LaPt2Zn in R-3m
functional: r2SCAN
nearest neighbours (Pt–Zn): 2.60 Å
nearest neighbours (La–Pt): 3.13 Å

Fe2Rh9Cu in P4/mmm
functional: r2SCAN
resistivity times mean free path along worst axis: 13.2 ×10⁻¹⁶ Ω m²